Simulation summary

When cubic boron nitride (BN) [F-43m, No. 216] (+3% biaxial strain in the (110) plane, other dimensions held) is calculated with PBE, the hole eff. mass (directional harmonic avg.) is 0.543 m₀.